DFT results

Within rev-vdW-DF2, SiH3N(CH3)2 adsorbed on Ru/Si-terminated CsCl-type RuSi(110) precovered with 7.2 Cl per nm² (0.97 nm² cell) (remark: the surface itself rearranges; the layer rearranges into a higher form than its reference, and a lower one may exist) is found to have a shortest interfacial Si–Ru bond, adsorbate Si to surface Ru of 2.44 Å, a shortest interfacial H–Ru bond, adsorbate H to surface Ru of 1.66 Å, a longest intra-adsorbate C-N bond length of 1.46 Å, a length of the N–Si bond in the adsorbed state of 1.71 Å and a longest intra-adsorbate Si-H bond length of 1.80 Å.